DFT results

[optPBE-vdW] Sn2ZrS4Se2 (P3m1): formation energy = -0.83 eV/atom